Calculated properties

Ca2La2N3 in R-3m; r²SCAN; density: 4.46 g/cm³; energy above competing phases: 13 meV/atom; cohesive energy: 5.01 eV/atom; states at Fermi level: 0.13 per eV per atom
ordered Hf0.5Zr0.5Se0.5S2.5 in Pm, no. 6; r²SCAN; density-of-states mass of the holes: 5.15 mₑ; holes' distance to the next band at their edge: 0.18 eV; holes' least distance to the next band, among the states near their edge: 0.02 eV; mean electron mass within the layers: 0.17 mₑ
K2NbO3(OH) in Cm, no. 8; at 0 K, PBEsol; largest clamped Pockels coefficient r: 110.25 pm/V; largest clamped n³r: 969.8 pm/V; largest clamped n³r over the permittivity along the field: 18.58 pm/V
Hg2SO3F2 in Pm; r²SCAN+D4; magnetic moment: 0.00 μB/atom
Hg2P2Se6 in C2/m, no. 12; HSE06; calculated band gap: 0.83 eV
Lu2TaAlC2 in P63/mmc, no. 194; r²SCAN; formation energy: -0.61 eV/atom
Li2Be(CN2)2 in P42/mcm, no. 132; HSE06 (remark: without LO-TO splitting); highest zone-center phonon: 2308 cm-1
SrB2S4 in I422, no. 97, temperature: 300; r²SCAN+rVV10; share of the heat-carrying phonons' scattering that is by four-phonon collisions at 300 K by the Boltzmann equation in r2SCAN: 7 %; free path beyond which half of the heat is carried at 300 K by the Boltzmann equation in r2SCAN: 31.6 nm